DFT results

- β-Si<sub>3</sub>N<sub>4</sub>(0001) with 6.0 × 10¹⁴ NH<sub>2</sub>/cm² and 6.0 × 10¹⁴ NH/cm², etch step (*N)SiF3 + SF4(g) → *N(SF3) + SiF4(g) (SF4 breaking the last Si-N back bond; once the site has reacted with 2 HF; the site also has a dative bond), periodic slab with a lateral area of 1.50 nm²: HSE06-D3(BJ)//r2SCAN+rVV10 (remark: the reference surface relaxed to a lower form) computed electronic band gap of the thin slab prior to the step, with surface states included 4.61 eV, vacuum-referenced highest occupied eigenvalue of the slab prior to the step -5.58 eV, pre-reaction lowest unoccupied energy level of the slab with respect to vacuum -0.98 eV
- α-cristobalite SiO<sub>2</sub>(101) surface with 4.9 single silanols/nm², etch step (*CH2)(*O)2SiF + H(g) → (*CH2)(*O)SiHF + *O• (H• breaking the Si-O back bond, from the Si side; CH2 in place of one of the site's O neighbours), periodic slab with a lateral area of 1.63 nm²: HSE06-D3(BJ)//r2SCAN+rVV10 computed electronic band gap of the thin slab prior to the step, with surface states included 7.74 eV, vacuum-referenced highest occupied eigenvalue of the slab prior to the step -9.10 eV, pre-reaction lowest unoccupied energy level of the slab with respect to vacuum -1.35 eV, computed gap between the highest occupied and lowest unoccupied levels of the thin slab with adsorbed products, including surface states 2.87 eV
- Si(100)-2×1 slab with the dangling bond of every dimer atom saturated by one H, reaction Si-H* + SiMe3(NHSiMe3) → Si-NHSiMe3* + SiHMe3 (ligand's swap with surface hydrogen), periodic cell with a 1.18 nm² cross section: HSE06-D3(BJ)//r2SCAN+rVV10 (remark: its k-points omit Γ, so the gap may be too wide) computed thin-slab band gap with surface states for the starting surface 2.12 eV, position of the slab's highest filled level on the vacuum scale prior to the reaction step -5.50 eV, lowest unoccupied energy level of the starting slab with respect to vacuum -3.38 eV, computed thin-slab E<sub>g</sub> at the TS including surface states 2.00 eV, computed electronic gap of the thin slab model with its surface states following the reaction and release of any volatile product 2.08 eV, highest occupied level of the slab relative to the vacuum level after the reaction and removal of any gaseous product -5.10 eV